DFT results

Calculations on the Fe-Pd compound FePd5 (No. 65) with EAM (force field) yield a mean atomic volume of 14.2 Å³ per atom.